Computed values

Within mBEEF, the CdK<sub>2</sub>S<sub>4</sub>Sn(100) surface (space group C2, #5) (t<sub>film</sub> = 10.6 Å) is found to have a calculated VBM–CBM gap of 2.4 eV. As measured, bulk CdK2S4Sn (monoclinic) has a band gap of 2.2 eV.